the aqueous cleavage of the Si-O bond of Si(OH)2F-OSiH3 (a cluster model of SiO2) by water (helped by H2SO4), 3 further explicit waters, etchant at 1 mol/L, its parts already together, associative path; LC-ωPBE-D3(BJ)/SMD//B3LYP-D4 (remark: this method missed its lab check; the change with temperature is unreliable); log10 of the Eyring rate per bond in s⁻¹ (80 °C, 1 mol/L of preassociated etchant) 1.0; log10 of the Eyring rate per bond in s⁻¹ (160 °C, 1 mol/L of preassociated etchant) 1.2
rupture of the Si–Br bond in SiH₃-Br by hydrolysis in aqueous medium with HF as promoter, 3 additional explicit water molecules, 1 M etchant, associative mechanism; DLPNO-CCSD(T)/CBS//B3LYP-D4 plus ωB97M-V/SMD solvation (remark: this method missed its lab check; the change with temperature is unreliable; rough, as its top isn't a saddle); log10 of the Eyring rate per bond in s⁻¹ (80 °C, 1 mol/L of etchant) 6.9
aqueous oxidation of the Si-Si bond of Si(BH3⁻)(SiH3)(OH)-SiH3 (a cluster model of silicon with boron) by HO2⁻, stepwise oxidative pathway, 1 M etchant, 3 added explicit waters; PBE0-D3(BJ)/SMD//B3LYP-D4 (remark: this method missed its lab check; the change with temperature is unreliable; continuum solvation is poor at so high a charge); log10 of the Eyring rate per bond in s⁻¹ (80 °C, 1 mol/L of etchant) 3.4
aqueous cleavage of the Hf-O bond of Hf(OH)3-OY(OH)2(H2O) (a cluster model of doped or mixed HfO2) by F⁻, 3 additional explicit waters, etchant concentration 1 mol/L, via initial coordination of the entering group to the metal; ωB97M-V/C-PCM//B3LYP-D4 (remark: this method missed its lab check; the change with temperature is unreliable; the metal has fewer neighbors than in many solids, so may react far more easily than its film; the metal may hold too few waters; ωB97M-V's barriers on metals are below measured ones; forms with a further bridge, which can be much lower, were left out); log10 of the Eyring rate per bond in s⁻¹ (80 °C, 1 mol/L of etchant) 3.1